Calculated properties

Mg2BaAs2 (I4/mmm, No. 139), (100) surface, 17.2 Å slab by HISS+SOC → calculated smallest valence-to-conduction band gap at the same k-point 1.127 eV